formula & space group & case & functional & density of electronic states g(E) within roughly 0.4 eV on either side of the Fermi level [states/eV per atom] \\
\hline
tetragonal YPdAs & P4/nmm & - & LDA & 0.159 \\
HfTe3 & P21/m & W substituting for Hf, 1 in 8 & rev-vdW-DF2 & 0.310 \\